Calculated properties

formula & symmetry & system & functional & remark & result \\
\hline
NbAs & I41md & free-standing 1.77 nm thick (001) film, 12 atomic layers, unlike faces with the top one Nb-terminated, with 8.3 F atoms/nm² adsorbed in an ordered layer on the top face, 300 K, current along the more conductive in-plane <100> axis & PBEsol on rescaled r²SCAN geometries & not checked against measurements & ballistic conductance per width (Fermi level shifted by -0.2 eV) 10.9 G₀/nm; ballistic conductance per width (Fermi level shifted by -0.1 eV) 10.0 G₀/nm; ballistic conductance per width (Fermi level shifted by +0.1 eV) 5.71 G₀/nm; ballistic conductance per width (Fermi level shifted by +0.2 eV) 4.42 G₀/nm \\
TiSi & Pnma & free-standing 0.33 nm thick (100) film, 4 atomic layers, both faces Ti-terminated and cut 0.86 Å above the next Si layer, 300 K, current along [001] & r²SCAN & not checked against measurements; very sensitive to the Fermi level & ballistic conductance per width 0.910 G₀/nm; ballistic conductance per cross-sectional area 0.217 ×10¹⁵ S/m²; ratio to the bulk's ballistic conductance per area 0.934; ratio to the bulk's conductivity (at the same constant relaxation time) 0.709 \\
tungsten carbide & P-6m2, no. 187 & suspended (10-10)-oriented film, 0.51 nm in thickness,, asymmetric slab of 4 atomic layers, C-terminated top surface, T = 300 K, transport along [1-210] & PBEsol on rescaled r²SCAN geometries & not checked against measurements; functionals differ widely on its moments & ballistic conductance per width 10.0 G₀/nm; ballistic conductance per cross-sectional area 1.55 ×10¹⁵ S/m²; ratio to the bulk's ballistic conductance per area 5.11; ratio to the bulk's conductivity (at the same constant relaxation time) 4.55; share of the ballistic conductance in the better-conducting spin channel 51 % \\
Ag & Fm-3m & free-standing 0.47 nm thick (111) film, 2 atomic layers, 300 K, current along [1-21] & RPBE on rescaled r²SCAN geometries & not checked against measurements & ballistic conductance per width 5.57 G₀/nm; ballistic conductance per cross-sectional area 0.888 ×10¹⁵ S/m²; ratio to the bulk's ballistic conductance per area 1.07; ratio to the bulk's conductivity (at the same constant relaxation time) 1.04 \\